DFT results

hexagonal molybdenum phosphide (Mo2P3) in No. 194 / r2SCAN / ΔE_f -0.4 eV per atom
monoclinic Cu3Si5P8 in No. 5 / r2SCAN / density 3.38 g/cm^3 / energy relative to the most stable decomposition products 8 meV atom⁻¹ / cohesive energy 4.15 eV per atom / DOS at E_F 0.29 per eV per atom
orthorhombic ScSeCl in No. 59 / r2SCAN+D4 (remark: without LO-TO splitting) / ω_max(Γ) 323 1/cm
cubic lanthanum aluminum carbide (La3AlC) in No. 221 / r2SCAN / ΔE_f -0.3 eV per atom